DFT results

Calculations on the (02-21) face of Pt2Ge (platinum germanide) (P-3) with r²SCAN yield a surface energy per unit area of 1.27 J m⁻².
Calculations on the (10-10) face of Be8Se3S5 (P3m1) with r²SCAN yield a surface energy per unit area of 0.54 J m⁻².
Calculations on the (121) face of La2BeB7 (lanthanum beryllium boride) (Pmc21) with r²SCAN yield a surface energy per unit area of 1.78 J m⁻².
With r2SCAN+U, we obtain for the (101) face of Cu2Sc2O5 (copper scandium oxide) (Pna21) (remark: may be polar) a surface energy per unit area of 1.42 J m⁻².
Calculations on the (101) face of BaCd2BeO4 (barium cadmium beryllium oxide) (I-42m) with r²SCAN yield a surface energy per unit area of 0.81 J m⁻².
Calculations on the (101) face of Fe-Co-Pd compound FeCo2Pd3 (P4/mmm) with r²SCAN yield a surface energy per unit area of 2.10 J m⁻².
Calculations on the (100) face of Ca4Ir6O19 (calcium iridium oxide) (I23) with r²SCAN yield a surface energy per unit area of 0.98 J m⁻².
With r²SCAN, we obtain for the (001) face of La2Ir2O7 (lanthanum iridium oxide) (Imma) a surface energy per unit area of 1.32 J m⁻².
Calculations on the (011) face of HfMo7N12 (hafnium molybdenum nitride) (Cm) with r²SCAN yield a surface energy per unit area of 1.79 J m⁻².
With r²SCAN, we obtain for the (0001) face of Ti8P9 (titanium phosphide) (P-3m1) a surface energy per unit area of 0.84 J m⁻².
Calculations on the (101) face of ZrNiB2 (zirconium nickel boride) (Cmcm) (spin polarization neglected) with r²SCAN yield a surface energy per unit area of 2.83 J m⁻².
With r2SCAN+rVV10, we obtain for the (100) face of SiTe4O4F20 (I-4) a surface energy per unit area of 0.08 J m⁻².
With r²SCAN, we obtain for the (102) face of MoLaCa2O5N (P21) a surface energy per unit area of 0.99 J m⁻².
Calculations on the (110) face of Ac2OsN3 (actinium osmium nitride) (Immm) with r2SCAN+rVV10 yield a surface energy per unit area of 1.09 J m⁻².
With r²SCAN, we obtain for the (21-30) face of Hf-Co compound HfCo2 (P63/mmc) a surface energy per unit area of 2.46 J m⁻².
With r²SCAN, we obtain for the (21-31) surface of Sc2B3C (P6/mmm) a surface energy per unit area of 2.58 J m⁻².
With r2SCAN+rVV10, we obtain for the (101) face of PbCdBr4 (lead cadmium bromide) (P2/c) a surface energy per unit area of 0.27 J m⁻².
Calculations on the (110) surface of Mg2TeSe (I-42d) with r2SCAN+rVV10 yield a surface energy per unit area of 0.54 J m⁻².
Calculations on the (01-18) face of Ti-V-Mn-Co compound Ti2V2Mn3Co (R-3m) with r²SCAN yield a surface energy per unit area of 2.11 J m⁻².
With r²SCAN, we obtain for the (110) face of full-Heusler SnTiPd2 a surface energy per unit area of 1.35 J m⁻².
With r²SCAN, we obtain for the (21-31) face of Ta-Pt-Zn compound Ta4PtZn2 (P6/mmm) a surface energy per unit area of 2.49 J m⁻².
With r²SCAN, we obtain for the (0001) face of Ru-Ir-Cu compound RuIrCu2 (P-3m1) a surface energy per unit area of 1.54 J m⁻².
With r2SCAN+rVV10, we obtain for the (001) face of Li-Ti-Os compound Li5Ti7Os6 (P4/mmm) a surface energy per unit area of 0.52 J m⁻².
With r2SCAN+rVV10, we obtain for the (100) face of MgGeSb2 (I-42d) a surface energy per unit area of 0.64 J m⁻².
Calculations on the (010) surface of Ba3NTe (Cmcm) with GGA-PBEsol yield a surface energy per unit area of 0.16 J m⁻².
With r²SCAN, we obtain for the (10-17) face of Os5Si4 (osmium silicide) (R-3m) a surface energy per unit area of 1.74 J m⁻².
With r²SCAN, we obtain for the (01-14) face of SrLi4Si2S2 (P-3m1) a surface energy per unit area of 0.65 J m⁻².
Calculations on the (112) face of AcRhSi3 (actinium rhodium silicide) (I4mm) with GGA-PBEsol yield a surface energy per unit area of 1.33 J m⁻².
Calculations on the (001) face of Ta-Nb-Re compound TaNb2Re3 (Pm) with r²SCAN yield a surface energy per unit area of 3.18 J m⁻².
With r²SCAN, we obtain for the (211) face of WMoC (tungsten molybdenum carbide) (Pca21) a surface energy per unit area of 2.87 J m⁻².
Calculations on the (111) surface of AgMgGaTe3 (Cm) with r2SCAN+rVV10 yield a surface energy per unit area of 0.45 J m⁻².
With r2SCAN+rVV10, we obtain for the (510) surface of B5AsP4 (C2221) a surface energy per unit area of 2.18 J m⁻².